{"compound": "I-42d CuGaSe2(110) on Fd-3m Si(110)", "method": "HSE", "remark": "this method missed its lab check", "E_c(film) - E_c(substrate) [eV]": -0.14}
{"compound": "BaPdS₂(010) with a GeS(100) overlayer", "method": "r2SCAN+rVV10 with HSE06 band edges", "E_v(film) - E_v(substrate) [eV]": -0.17, "E_c(film) - E_c(substrate) [eV]": 0.32}